First-principles data

## TiBiRu₂O₆ (R3, No. 146)
PW91 results
largest single-site spin moment (m_max): 0.445 Bohr magnetons